{"formula": "ZrCo6Sn6", "sg": "P6/mmm", "case": "119Sn Mössbauer spectrum", "xc": "r²SCAN", "mean isomer shift against CaSnO3 or SnO2 [mm/s]": 1.65}
{"formula": "Sn3Pd2La", "sg": "Pbcm, orthorhombic", "case": "tin-119 Mössbauer spectra", "xc": "r²SCAN", "mean isomer shift against CaSnO3 or SnO2 [mm/s]": 1.97}
{"formula": "Sn2Hf", "sg": "Cmcm, orthorhombic", "case": "tin-119 Mössbauer spectra", "xc": "r²SCAN", "mean isomer shift against CaSnO3 or SnO2 [mm/s]": 1.97}
{"formula": "Sn3Ag2Br8", "sg": "C2/m, monoclinic", "case": "tin-119 Mössbauer spectra", "xc": "r²SCAN+rVV10", "mean isomer shift against CaSnO3 or SnO2 [mm/s]": 4.24}